DFT results

- LiAg2TaSe4 [P-42m]: GGA-PBEsol bulk modulus B_0 18 GPa
- Na3NO3Se [R3c], on the lattice of Ag3NO3Se: GGA-PBEsol bulk modulus B_0 34 GPa
- cubic ScCo₂Sn [Pm3̄m]: GGA-PBEsol bulk modulus B_0 145 GPa
- GeSnO3 [R3m]: GGA-PBEsol bulk modulus B_0 111 GPa
- hexagonal HfRuGe [P6̄m2]: PET-OMAD-S (machine-learned potential) bulk modulus B_0 180 GPa
- InGaSb2 [P4/mmm]: LDA bulk modulus B_0 64 GPa
- hexagonal Fe₃SnSe₂ [P6₃/mmc]: rVV10 bulk modulus B_0 53 GPa
- hexagonal Rn [P6₃/mmc]: BEEF-vdW bulk modulus B_0 3 GPa
- tetragonal Cs₂KSnOF₅ [I4mm]: HSE bulk modulus B_0 29 GPa
- cubic LiTiIrSn [F4̄3m]: LDA bulk modulus B_0 168 GPa
- cubic Cs₂LiBiCl₆ [Fm3̄m], constrained to the Cs₂LiInCl₆ lattice: HSE bulk modulus B_0 30 GPa
- tetragonal Fe₄CoPdAu₂ [I4/mmm]: PET-OMat-S (machine-learned potential) bulk modulus B_0 140 GPa
- rhombohedral LuInC₃N₆ [R3]: MACE-MPA-0 (machine-learned potential) bulk modulus B_0 92 GPa
- Mn5Fe4Rh [P4/mmm]: PET-OMat-S (machine-learned potential) bulk modulus B_0 206 GPa
- Co4SiGe [Pmn21]: r²SCAN bulk modulus B_0 217 GPa
- tetragonal AgAlPbO₄ [I4̄]: MACE-MPA-0 (machine-learned potential) bulk modulus B_0 39 GPa